silver bismuth telluride (space group R-3m, rhombohedral) was studied in r2SCAN+D4, where its magnetic moment per atom equals 0.0 μB per atom.
Within r2SCAN, TaV2H (space group P6_3/mmc, hexagonal) is found to have a magnetic moment per atom of 0.0 μB per atom.
Sc3Pt3Al2Si (space group P-62m) was studied in r2SCAN, where its magnetic moment per atom equals 0.0 μB per atom.
Rb2MnCrO4 (space group I-4, tetragonal) was studied in PBE, where its magnetic moment per atom equals 0.4 μB per atom.
Mn7O8(AsO4) (space group P-4m2, tetragonal) was studied in r2SCAN (remark: the magnetic order is undecided), where its magnetic moment per atom equals 1.5 μB per atom.
Mn2PbSb (space group P-6m2, hexagonal) was studied in r2SCAN, where its magnetic moment per atom equals 0.0 μB per atom.
Hf3TaO7N (space group P1, triclinic) was studied in r2SCAN, where its magnetic moment per atom equals 0.0 μB per atom.
Within r2SCAN+rVV10, dichromium pentoxide (space group Pmmn, orthorhombic) is found to have a magnetic moment per atom of 0.0 μB per atom.
Sr4Fe4O11 (space group Pmm2, orthorhombic) was studied in r2SCAN, where its magnetic moment per atom equals 0.0 μB per atom.
Rb2Mg2AsP (space group Amm2, orthorhombic) was studied in r2SCAN+rVV10, where its magnetic moment per atom equals 0.0 μB per atom.
Within r2SCAN, UTa4C5 (space group P6_3/mmc, hexagonal) (remark: the magnetic order is undecided) is found to have a magnetic moment per atom of 0.0 μB per atom.
FrCsPdBr4 (space group Aea2) was studied in r2SCAN+rVV10, where its magnetic moment per atom equals 0.0 μB per atom.
Within r2SCAN, K2P4O11 (space group C2, monoclinic) is found to have a magnetic moment per atom of 0.0 μB per atom.
cesium aluminum sulfate (space group P-3m1, trigonal) was studied in r2SCAN, where its magnetic moment per atom equals 0.0 μB per atom.
MgHAsO4 (space group Pm, monoclinic) was studied in r2SCAN, where its magnetic moment per atom equals 0.0 μB per atom.
Within r2SCAN, KTb(SO4)2 (space group P-3m1) (remark: 4f moments left out) is found to have a magnetic moment per atom of 0.0 μB per atom.